Calculated properties

| Crystal | Symmetry | Functional | Lowest optical phonon at the zone centre (negative if imaginary) [cm⁻¹] |
|---|---|---|---|
| PbSi11 | No. 8 | GFN1-xTB (tight binding) | 37.60 |